Simulation summary

## SAt [P1̄, triclinic]
rVV10 results
lowest optical phonon at the zone centre (negative if imaginary): 45.36 cm⁻¹

## In₂Al₅As₄P₃ [R3m, rhombohedral]
revPBE0+SOC results
volume: 23.6 Å³/atom

## Sr2In2O5 [C2/m]
r2SCAN+D3(BJ)-ATM results
formation energy: -2.36 eV/atom

## intermetallic IrPt [I4₁/amd, tetragonal]
DFT (r2SCAN) results
density of states within about 0.2 eV of the Fermi level: 1.093 states/eV per atom
mean Fermi velocity: 4.613 10⁵ m/s
Drude plasma energy (mean over directions): 7.318 eV
Drude plasma energy (in the basal plane): 8.092 eV
Drude plasma energy (along c): 5.449 eV
resistivity times mean free path, ρλ (mean over directions): 5.626 10⁻¹⁶ Ω m²

## ordered Ca₂PI₀.₅Br₀.₅ [P2/m, monoclinic]
LC-ωPBE results
calculated band gap: 6.97 eV

## L10 MnPd [P4/mmm]
DFT (r2SCAN) results
net magnetic moment: 0.00 μB/atom

## Zr₃TiC (zirconium titanium carbide) [Pm3̄m, cubic]
HSEsol+SOC results
calculated band gap: 0.00 eV

## Ba₃SrCa₂S₆ (barium strontium calcium sulfide) [Cm, monoclinic]
DFT (PBEsol) results
static dielectric constant: 13.6

## Al8Ge [I4/mmm]
DFT (r2SCAN) results
formation energy: 0.07 eV/atom

## Ga₃NPSb [P1, triclinic]
DFT (PBEsol) results
calculated band gap: 0.00 eV

## gallium nitride (GaN)
TASK results
calculated band gap: 3.02 eV
experimental value: band gap = 3.39 eV (300 K)

## Ga₂Al₂N₃P [Cm, monoclinic]
DFT (PBEsol) results
transverse speed of sound in a polycrystal: 4.211 km/s
elastic Debye temperature: 593.3 K

## intermetallic TiPtAu [P4/nmm, tetragonal]
vdW-DF2 results
formation energy: -0.68 eV/atom

## Gd₃GaO₆ (gadolinium gallium oxide) [Cm, monoclinic]
hybrid DFT (HSE06) results
mean electron effective mass: 0.43 m_e

## Nb₄N₅ (niobium nitride) [I4/m, tetragonal], (001) biaxial strain, ε = -0.8%
hybrid DFT (HSE06) results
calculated band gap: 0.00 eV

## B₅PAsSb₃ [R3m, rhombohedral], (101̄0) biaxial strain, ε = +1.5%
DFT (r2SCAN) results
energy relative to the unstrained cell: 6.490 meV/atom
mean in-plane stress, positive in tension: 4.238 GPa